Simulation summary

## Sn2CuAs3 (Cc), +1.5% [100]/[010] shear strain
SOGGA11 results
energy relative to the unstrained cell: 0.457 meV/atom
shear stress: 0.379 GPa

## Ga2In (I4/mmm), +3% biaxial (001) strain at constant perpendicular cell length
r2SCAN+SOC results
remark: doubtful: the k-mesh, or the interpolation on it, may be too coarse
energy relative to the unstrained cell: 13.31 meV/atom
mean in-plane stress, positive in tension: 2.919 GPa

## Li2O (Pnma), +1.5% uniaxial strain along [001]
PET-MAD-S 1.6+D3(BJ) (machine-learned potential) results
energy relative to the unstrained cell: 0.813 meV/atom
uniaxial stress, positive in tension: 2.332 GPa

## FeSi-type AlPt, under uniaxial strain of +1.5% in the [110] direction
MACE-MPA-0 (machine-learned potential) results
energy relative to the unstrained cell: 1.781 meV/atom
uniaxial stress, positive in tension: 2.527 GPa

## ilmenite-type ZnGeO3, +1.5% [1-100]/[0001] shear strain
DFT-r2SCAN results
energy relative to the unstrained cell: 0.217 meV/atom
shear stress: 0.443 GPa

## As2Se3, freestanding sheet, in-plane εxx = εyy = +2.4%
DFT-PBEsol results
energy relative to the unstrained cell: 5.742 meV/atom
mean in-plane stress, positive in tension: 1.196 N/m

## ordered InP0.25Sb0.75 (R3m), -2.25% uniaxial deformation along [0001], cell otherwise fixed
PET-OMat-S (machine-learned potential) results
energy relative to the unstrained cell: 4.600 meV/atom
uniaxial stress, positive in tension: -1.911 GPa

## NiPtCoFe (Pmmm), under uniaxial strain of +0.5% in the [010] direction
PET-OMat-S (machine-learned potential) results
energy relative to the unstrained cell: 0.146 meV/atom
uniaxial stress, positive in tension: 0.726 GPa

## CuPtZr4 (I422), -2% isotropic strain within the (100) plane
MACE-MPA-0 (machine-learned potential) results
energy relative to the unstrained cell: 6.072 meV/atom
mean in-plane stress, positive in tension: -2.485 GPa

## Co4P4Se3S (R3), +3% biaxial (11-20) strain at constant perpendicular cell length
PET-OMAD-S (machine-learned potential) results
energy relative to the unstrained cell: 26.63 meV/atom
mean in-plane stress, positive in tension: 9.723 GPa

## AlIn5P4As2 (P3m1), +1% isotropic strain within the (11-20) plane
GFN1-xTB (tight binding) results
energy relative to the unstrained cell: 1.611 meV/atom
mean in-plane stress, positive in tension: 1.009 GPa

## Pb2TiLiO6 (R3), under uniaxial strain of -3% in the [1-100] direction
SevenNet-0 (machine-learned potential) results
energy relative to the unstrained cell: 4.578 meV/atom
uniaxial stress, positive in tension: -3.752 GPa